[a collision-limit estimate on ωB97M-V//PBE0-D3(BJ)] the gas-phase reaction [Ca(NH2)2]2 → 2 Ca(NH2)2 (remark: not checked against measurements): log10 k_∞ (s⁻¹), upper bound, 200 °C = -13.3, log10 k_∞ (s⁻¹), upper bound, 300 °C = -7.7, log10 k_∞ (s⁻¹), upper bound, 400 °C = -3.8
[a collision-limit estimate on ωB97M(2)//PBE0-D3(BJ)] the gas-phase reaction WCl5(NH3) → WCl5 + NH3 (remark: not checked against measurements; spin-orbit coupling is treated only roughly): log10 k_∞ (s⁻¹), upper bound, 200 °C = 4.6, log10 k_∞ (s⁻¹), upper bound, 300 °C = 6.9, log10 k_∞ (s⁻¹), upper bound, 400 °C = 8.4
[a collision-limit estimate on ωB97M-V//PBE0-D3(BJ)] gas-phase reaction Pt(PF3)2 → Pt(PF3) + PF3 (remark: not checked against measurements): log10 k_∞ (s⁻¹), upper bound, 200 °C = -1.6
[a collision-limit estimate on CCSD(T)//PBE0-D3(BJ)] gas-phase reaction Re(CF3)(CO)5 → Re(CF3)(CO)4 + CO (remark: not checked against measurements): log10 k_∞ (s⁻¹), upper bound, 200 °C = -0.4, log10 k_∞ (s⁻¹), upper bound, 300 °C = 2.9, log10 k_∞ (s⁻¹), upper bound, 400 °C = 5.1